DFT results

Formula & Space group & Functional & Result \\
\hline
rubidium sodium chromium fluoride (Rb2NaCrF6) & Fm-3m & HSE06 & band gap narrowing due to parallel spin alignment (HSE06) 0.16 eV; E_g (HSE06, FM) 5.84 eV \\
Ce-Mn-Ni compound CeMnNi4 & F-43m & r2SCAN & calculated band gap 0.00 eV \\